DFT results

r2SCAN run on InAsSe (space group P3m1, trigonal) finished: volume per atom = 29 Å3/atom